## (101) face of alpha-cristobalite SiO₂ carrying 4.9 hydroxyls per square nanometre as single silanols, O atom (in C4H12NO3Si; bonded to H and O; accepting an H bond from O, donating an H bond to O) of the adsorbed product of the step O-SiH2(NHtBu)* + O3 → O-SiH(NHtBu)(OOOH)* (earlier: SiH2(NHtBu)2 binds at O-H and loses NHtBu as tBuNH2), coverage 0.61 per nm²
r²SCAN ΔSCF on r²SCAN+rVV10 geometries results
remark: its lab check passed, but had no case like this; the product may have lower forms
O 1s CLS in the initial-state approximation, relative to the substrate peak: 1.74 eV

## amorphous Si2N2O with 1.7 NH2, 3.4 OH and 3.4 NH per nm², O atom (in HO2; bonded to H and O; accepting an H bond from O, donating an H bond to N) of the adsorbed product of the step NH2* + H2O2 → OOH* + NH3, coverage 0.85 per nm²
r²SCAN ΔSCF on r²SCAN+rVV10 geometries results
remark: not checked against measurements; one small patch, and a learned potential made the glass; the surface is metastable, as it has a lower form; the product may have lower forms
initial-state contribution to the O 1s XPS shift relative to O bonded to H and O in the isolated H₂O₂ molecule: -0.04 eV

## bare, unpassivated (1̄11) surface of the monoclinic polymorph of HfO₂, O atom (bonded to H and O, and to Hf of the surface; donating an H bond to O) of intact adsorbed H2O2, coverage 0.76 per nm²
r²SCAN ΔSCF on r²SCAN+rVV10 geometries results
remark: not checked against measurements; at best metastable, as a reacted form is lower
initial-state contribution to the O 1s XPS shift relative to O bonded to H and O in the isolated H₂O₂ molecule: 0.16 eV

## La₂O₃(0001) (hexagonal phase, clean surface), surface O atom (bonded to 4 La; 0.7 Å below the adsorbate-free surface's top heavy atom) beside intact adsorbed aniline, coverage 0.83 per nm²
r²SCAN ΔSCF on r²SCAN+rVV10 geometries results
remark: its lab check passed, but had no case like this; the substrate's O line converged slowly
O 1s CLS in the initial-state approximation, relative to the substrate peak: -0.23 eV

## a-HfO₂ on a-InGa₃Zn₂O₈, O atom (bonded to 1 H at 0.97 Å, 1 Zn at 2.02 Å, 1 In at 2.18 Å and 1 Hf at 2.30 Å; bonded to the added H; 0.1 Å into the amorphous InGa3Zn2O8 from the interface) at a Ga vacancy with added H (charge +1; spin moment 1 μB; 1.4 Å into the amorphous InGa3Zn2O8 from the interface) in a stack
PBEsol ΔSCF on HSE06 geometries results
remark: atoms' shifts narrowly missed their lab check; one small model of the interface; includes a wider rearrangement of the stack; atoms move off their sites; the passivant doesn't stay bonded at the defect
O 1s initial-state shift with respect to the average binding energy in the interior of the amorphous InGa₃Zn₂O₈ without the defect: 0.71 eV
final-state relaxation component of the oxygen 1s photoemission shift from the average line inside the amorphous InGa₃Zn₂O₈ before the defect is introduced: 0.66 eV